Ru3Nb2Ca in P4/mmm by r2SCAN => modulus of rigidity 75 GPa, Young's modulus of elasticity 191 GPa
thortveitite-type scandium disilicate, (110) surface plane by r2SCAN => surface energy σ 1.04 J m⁻²
Sc2Cu2O5 in Pna21 by Meep, on r2SCAN+U with the gap of HSE06 => wire-grid polarisation extinction ratio for 193 nm light 12.8 dB, transmission of the wire grid at 193 nm 46 %
Ag2GeTe3 in Imm2 by r2SCAN+rVV10, harmonic => r2SCAN minimum phonon frequency ω_min over cell-doubling modes (< 0 if imaginary) 16 cm⁻¹, maximum Γ-point phonon frequency ω_max (r²SCAN, no non-analytic term correction) 230 cm⁻¹, lowest zone-center optical phonon frequency from r2SCAN (imaginary modes shown as negative) 20 cm⁻¹, r2SCAN phonon frequency averaged over all modes 107 cm⁻¹, E_ZPE (r2SCAN) 19.9 meV/atom, upper-to-lower edge frequency ratio of the lowest phonon band gap (r2SCAN, 1 if no gap) 1.1
Hg2Ge2As3P in C2 by r2SCAN+rVV10 => modulus of rigidity 33 GPa, Young's modulus of elasticity 84 GPa
Au2Mg3Tm in P-62m by r2SCAN => volumetric mass density 8.53 g/cm3, ΔE vs. competing phases -17 meV/atom, density of states at the Fermi level 0.38 per eV per atom
ZrAgCsTe3 in Cmcm by r2SCAN+rVV10 => volume 33.1 Å³/atom
NbNaS6 in Cc by r2SCAN+rVV10 => volume 20.9 Å³/atom
AuY2Se in R-3m, temperature: 300 by r2SCAN => four-phonon contribution to the total scattering rate of heat-carrying phonons at room temperature (BTE, r2SCAN) 7.0 %, phonon mean free path at 50% cumulative lattice thermal conductivity at room temperature (BTE, r2SCAN) 29.8 nm
Bi2Tl2Sc5 in Cmce by r2SCAN+rVV10 => volumetric mass density 7.88 g/cm3, ΔE vs. competing phases -21 meV/atom, atomisation energy per atom 4.06 eV atom⁻¹, density of states at the Fermi level 0.52 per eV per atom
V3PaO6 in R3 by r2SCAN => heat of formation -2.91 eV atom⁻¹
In5As3S3 in Pmm2, (010) surface by r2SCAN => surface energy σ 0.55 J m⁻²
BiIrZr in F-43m by r2SCAN => volume 22.3 Å³/atom
Ga2ZnGeN4 in Pmn21 by r2SCAN+rVV10 => pressure derivative of the average refractive index (dn/dP) -4.32 10⁻³ per GPa, largest stress-optical coefficient 4.70 per TPa, maximum acousto-optic figure of merit M_2 for longitudinal waves 4.22 10⁻¹⁵ s³/kg, maximum Brillouin figure of merit n⁷p²/(ρv) 89.5 10⁻⁹ m² s/kg
Ho2Al3Si2 in C2/m by r2SCAN => heat of formation -0.59 eV atom⁻¹
Y3Ge5 in Fdd2 by r2SCAN, for the best-conducting or the mean polarisation (remark: above a zero of ε1 at 1.08 eV that is too damped to count) => energy of the lowest-lying plasmon mode for the most conducting or the mean polarization 15.69 eV
Sn3Mg2O8 in P63mc, temperature: 300, mass of: Mg, mass: 81.0 by Boltzmann equation in r2SCAN+U, with Mg's mass set to 81 => average lattice thermal conductivity at room temperature (BTE, r2SCAN+U) with the atomic mass of one element changed 8.42 W/(m K), lattice thermal conductivity along the most conductive direction at room temperature from the Boltzmann transport equation (r2SCAN+U, atomic mass of one element changed) 9.79 W/(m K), lattice thermal conductivity along the least conductive direction at room temperature (BTE, r2SCAN+U, atomic mass of one element modified) 5.66 W/(m K), r²SCAN+U Boltzmann-transport phonon thermal conductivity anisotropy factor (maximum/minimum) at room temperature with one element's atomic mass altered 1.73, average isotopically pure lattice thermal conductivity at room temperature (BTE, r2SCAN+U, atomic mass of one element modified) 8.62 W/(m K), mean phonon Γ/ω at room temperature (r2SCAN+U BTE, atomic mass of one species altered) 1.28 %
Nb4N5 in I4/m by r2SCAN => net magnetic moment μ 0.00 μB per atom
AlMoZr in Amm2 by r2SCAN => volume 17.9 Å³/atom
AlCuSeS in I212121 by B3LYP (remark: without LO-TO splitting) => highest-frequency Γ mode without LO–TO splitting 401 cm⁻¹
InScTe3 in R3m by r2SCAN => net magnetic moment μ 0.00 μB per atom
Na3GeTaSi3O12 in Cc by DD-RSH-CAM with spin-orbit coupling => computed smallest vertical gap relative to the band gap E_g, both from DD-RSH-CAM 0.00 eV
AlZnSbTe in Pmn21 by DD-r2SCANH with spin-orbit coupling => smallest vertical gap relative to the band gap E_g, both from DD-r2SCANH 0.01 eV
NbMnCu6Se8 in F-43m by r2SCAN => bulk modulus K 37 GPa
Zn4MgSe5 in I-4, temperature: 300 by r2SCAN+rVV10 => κ_L along the highest-κ direction at room temperature (r2SCAN, BTE) 13.72 W/(m K), κ_L (avg., isotopically pure, 300 K, r2SCAN-BTE) 13.89 W/(m K), four-phonon contribution to the total scattering rate of heat-carrying phonons at room temperature (BTE, r2SCAN) 13.6 %, phonon mean free path at 50% cumulative lattice thermal conductivity at room temperature (BTE, r2SCAN) 232.1 nm, lattice thermal conductivity κ_a at room temperature from r2SCAN BTE calculations 13.72 W/(m K), phonon thermal conductivity along b at room temperature from r²SCAN Boltzmann transport calculations 13.72 W/(m K)
zircon-type erbium orthovanadate by HSE06 (remark: 4f levels left out) => computed E_gap 4.58 eV
Sn2ZnHgSb4 in I-4, (211) surface plane by r2SCAN+rVV10 => surface energy σ 0.57 J m⁻²
Y2BaSe3 in P-3m1 by r2SCAN => volumetric mass density 5.61 g/cm3, ΔE vs. competing phases 14 meV/atom, atomisation energy per atom 5.10 eV atom⁻¹, density of states at the Fermi level 0.40 per eV per atom
Bi2GaTe in P4/mmm by r2SCAN+rVV10 => heat of formation 0.00 eV atom⁻¹
Al5Pt3Sc2 in Cmc21 by r2SCAN => net magnetic moment μ 0.00 μB per atom
HgCu2GeSeS3 in Cm, gap: own, wavelength: 589, thickness: 500 by r2SCAN with independent particles and r2SCANh's gap, at long wavelengths => n(0) (IPA) 3.055, static birefringence Δn (IPA) 0.115
NbTi3C4 in R-3m by isotropic Eliashberg theory in r2SCAN => superconducting critical temperature T_c (isotropic Migdal–Eliashberg, r2SCAN, with any spin–orbit coupling correction) 1.8 K